Simulation summary

Q: What does rev-vdW-DF2 give for the reaction Ru(dmpd)2* → Ru(dmpd)* + dmpd* on Ru(0001) precovered with 5.0 O per nm² (1.59 nm² cell, dmpd: 2,4-dimethylpentadienyl) (remark: DFT didn't follow the whole path)?
A: The stretched Ru-C bond length in the TS geometry (bond breaking) is 2.23 Å, the absolute value of the transition-state imaginary frequency, frozen slab is 150 cm-1, the q_Bader(ads) at the TS is -0.05 e and the ΔE_ZPE‡ for the forward reaction is -0.10 eV.

Q: What does rev-vdW-DF2 give for the fragmentation of surface-bound Ru(cyclo[CH2CHCHCHCHCH]) into Ru and cyclo[CH2CHCHCHCHCH] adsorbates on the (110) face of RuAl (Al/Ru-terminated) (remark: DFT didn't follow the whole path; further bonds break past the saddle)?
A: The stretched Ru-C bond length in the TS geometry (bond breaking) is 2.59 Å, the absolute value of the transition-state imaginary frequency, frozen slab is 76 cm-1, the q_Bader(ads) at the TS is -1.14 e and the ΔE_ZPE‡ for the forward reaction is -0.12 eV.